Simulation summary

Crystal & Space group & Case & Method & Remark & Result \\
\hline
a-InGaZnO (In:Ga:Zn = 1:3:6) & - & O atom (bonded to 1 In, 1 Ga and 2 Zn; 2.42 Å from the defect) at interstitial H (charge -1; as H on metal; nearest metals Zn at 1.6 Å, Zn at 1.7 Å, Ga at 2.3 Å, Zn at 2.8 Å and In at 3.1 Å) & HSE06 on r²SCAN geometries & such values missed their lab check; a learned potential made the glass; usually not the lowest form at this charge & nuclear quadrupole coupling constant C_Q of ¹⁷O -2.78 MHz \\
reconstructed, F-bearing fluorinated wurtzite ZnO(10-10) after substitution of F for O (1.5 O sites per nm², 2 F per site) & - & reaction O(surface) + 2 HF(g) → 2 F(surface) + H2O(g), in-plane supercell area: 1.34 nm2 & rev-vdW-DF2//r²SCAN+rVV10 & not checked against measurements; a rebuilt layer, which a real surface needn't reach & integral reaction energy at this coverage, averaged from zero coverage -1.28 eV; average reaction energy from 0.7 per nm² to this coverage -1.34 eV \\
aqueous half-reaction [Cu(C2O4)2(H2O)]²⁻ + e⁻ ⇌ [Cu(C2O4)2]³⁻ + H2O & - & ligand, in any protonation state: oxalate & ωB97M-V/C-PCM//B3LYP-D4 with no outer waters and a literature proton hydration energy & the same calculation in ωB97M-V/SMD missed its lab check & standard reduction potential on the SHE scale -0.68 V \\
nonpolar Pbcn phase of HfO$_{2}$ with 12.5% of the cations replaced by Y, 6.25% by Ge and 3.12% of the O atoms removed for charge neutrality & - & cell and ions relaxed to zero stress, single Hf$_{26}$Y$_{4}$Ge$_{2}$O$_{62}$ SQS cell & PBEsol & not checked against measurements & computed band gap (counting any defect levels) 3.61 eV \\
reaction LuOCl(g) + e⁻ → LuCl(g) + O⁻(g) & - & - & PBE0-D3(BJ)//ωB97X-D3(BJ) & not checked against measurements & 0 K thermochemical limit for the reaction 4.18 eV \\
hydroxylated monoclinic ZrO2(-111), with 4.5 bridging OH per nm² & - & etch step *Zr + *OH + HBr(g) → *Zr-Br + H2O(g) (HBr turning OH into H2O), 1.33 nm² cell & RPBE//r²SCAN+rVV10 & not checked against measurements & reaction energy ΔE = E(separated products) − E(separated reactants) -0.62 eV \\
ZrHfO$_{4}$ & Pc, monoclinic & Ge$_{Hf}$, polar orthorhombic phase, alternating Hf/Zr (001) layers, charge state -2 & r2SCAN & - & mean Bader charge on 2 O atoms at 2.0 Å from the defect centre -1.32 e; Bader partial charge q on one oxygen atom lying 2.1 Å from the defect center -1.32 e; Bader partial charge q on one oxygen atom lying 2.4 Å from the defect center -1.30 e; Bader partial charge q on one oxygen atom lying 2.5 Å from the defect center -1.30 e; mean Bader charge on 2 O atoms at 2.7 Å from the defect centre -1.30 e; Bader partial charge q on one oxygen atom lying 3.2 Å from the defect center -1.33 e \\
CuI(110) & - & reaction Cu* + I* + pyridine(g) → Cu vacancy + CuI(py)(g) (py = pyridine) at a top Cu atom (originally bonded to 3 I), 1.52 nm² cell & rev-vdW-DF2//r²SCAN+rVV10 & not checked against measurements; includes a rearrangement of the surface; the vacancy's form may be peculiar to r2SCAN+rVV10 & overall reaction energy per removed atom 1.24 eV \\
a-InGaO (In:Ga = 3:1) & - & In atom (neighbours O at 2.09, 2.13, 2.14, 2.15 and 2.24 Å; nearest metal Ga at 2.98 Å; 2.21 Å from the defect) at an O vacancy (charge +1; the missing O was bonded to 1 In and 2 Ga; nearest metals Ga at 1.7 Å, Ga at 2.2 Å, In at 2.2 Å, In at 3.2 Å and Ga at 3.2 Å) & r2SCAN & not checked against measurements; a learned potential made the glass; this method's Ga and In couplings were 30 to 70% too small in two measured radicals; the isotropic part lacks core polarization; this form is never the stable one in HSE06 & ¹¹⁵In Fermi contact hyperfine coupling 276 MHz; smallest-magnitude eigenvalue of the In-115 hyperfine matrix 242 MHz; principal ¹¹⁵In hyperfine coupling constant of intermediate magnitude 246 MHz; A$_{max}$(¹¹⁵In) (hyperfine principal value of largest magnitude) 340 MHz \\
MoAl$_{5}$ & R-3c, rhombohedral & Al$_{i}$ & r2SCAN & a host atom left its site as it relaxed; may depend on the cell's size; another form has nearly the same energy & Ω$_{rel}$ (supercell size: 192 sites) 23.8 Å3; separation between the defect atom and its nearest Al neighbour 2.37 Å \\
SiC & F-43m, cubic & C knock-on, T = 0 K, 184 atoms, CN = 4 (Si), initial velocity along [0.32 -0.48 1], 26° off the PKA→bonded neighbor vector, impact parameter b = 0.8 Å to Si 1.7 Å ahead & r²SCAN molecular dynamics & - & maximum kinetic energy of any atom other than the PKA at a recoil energy of 39.1 eV 9.8 eV; maximum kinetic energy of any atom other than the PKA at a recoil energy of 42.8 eV 10.5 eV \\
hexagonal GaN & - & P$_{N}$, charge +1, spin 1/2, about C1 symmetry, nucleus: P with 4 Ga at 2.23 to 2.29 Å, part of the defect and with the most spin & r²SCAN on HSE06 geometries & - & integrated spin magnetization in the atom's Voronoi volume 0.239 electrons \\